Computed values

B₂O₆TiZn in P2₁/c, No. 14, vacant B site (VB) by r2SCAN with HSE06 band edges → unpaired electrons (charge +3) 0.00, unpaired electrons (charge +2) 1, unpaired electrons (charge +1) 0.00, unpaired electrons (charge 0) 1, unpaired electrons (charge -1) 0.00, unpaired electrons (charge -3) 0.00
TlTbSe2 in R-3m, (0001) surface, ending in half a plane of Tl over Se, from the bulk band edges by HSE06 (remark: 4f levels left out) → ionization energy 3.8 eV
ordered Ga₀.₅Al₀.₅P in P-4m2, No. 115, Mg-on-Ga substitution (MgGa) by HSE06 → transition level above valence band (0/-1) 0.06 eV, transition level below conduction band (0/-1) 2.23 eV
Ba0.108Ca0.892O in Fm-3m, random alloy by HSE06 → computed band gap 4.7 eV
r-BS in R-3m, No. 166, (0001) surface plane, top layer S, then B by r2SCAN+rVV10 → surface energy 0.2 J/m2
AlGa₂Sb₃ in I-4m2, No. 119, (001) surface plane, top layer half a layer of Ga, then Sb and Al, from the bulk band edges by r2SCAN+rVV10 → electron affinity 3.8 eV
CeSc3(BO3)4 in R32, (01-12) surface, ending in half a plane of O over ScB, half a plane of O and O, from the bulk band edges by HSE06 → ionization energy 5.9 eV
TiW₃ in Immm, No. 71, (112) surface plane, top layer TiW₃, then TiW₃ by r2SCAN → tensile surface stress averaged over directions 3.9 N/m
α-Zn2V2O7 in C2/c, Zn vacancy by HSE06 → transition level above valence band (+4/+3) 0.06 eV, transition level below conduction band (+4/+3) 3.97 eV, transition level above valence band (+3/+2) 0.13 eV, transition level below conduction band (+3/+2) 3.90 eV, transition level above valence band (+2/+1) 0.46 eV, transition level below conduction band (+2/+1) 3.58 eV
CsBa2Cr2F11 in I4/mmm, (103) surface, ending in half a plane of F over 2 F, from the bulk band edges by r2SCAN+U → ionization energy 6.5 eV
O₄SrY₂ in Fd-3m, No. 227, vacant Sr site (VSr) by HSE06 → transition level above valence band (+4/+3) 0.60 eV, transition level below conduction band (+4/+3) 4.67 eV, transition level above valence band (-1/-2) 1.37 eV, transition level below conduction band (-1/-2) 3.91 eV
BaP₁₀Si₇ in P1, No. 1, C-on-P substitution (CP), Wyckoff position 1a (0.35, 0.43, 0.25) by r2SCAN with HSE06 band edges → emission width at 300 K (electron capture at charge 0) 0.26 eV
CuHfS₄Sc in Imma, No. 74, excess electron self-trapped as a small polaron by r2SCAN (remark: no self-trapped carrier was found) → trapping energy 0.00 eV
GeSeS in P21/c, Dy on Ge's site by r2SCAN+rVV10 with HSE06 band edges → zero phonon line (electron capture at charge 0) 1.73 eV, relaxation energy (electron capture at charge 0) 0.81 eV, mean phonon energy (electron capture at charge 0) 19 meV, lower bound on the Huang Rhys factor (electron capture at charge 0) 41.7, classical barrier to nonradiative capture (electron capture at charge 0) 0.26 eV, emission peak if radiative (electron capture at charge 0) 0.92 eV
Ag₅O₄PSe in P4/nmm, No. 129, F-on-O substitution (FO), growth conditions giving the lowest defect formation energy by r2SCAN with HSE06 band edges → formation energy with Fermi level in mid gap 0.27 eV
GeIn₇IrO₈ in F-43m, No. 216, vacant In site (VIn), Wyckoff site 24g, x = 0.5, y = 0.25, z = 0.25, growth conditions minimizing the defect's E_form by r2SCAN with HSE06 band edges → formation energy with Fermi level in mid gap 3.59 eV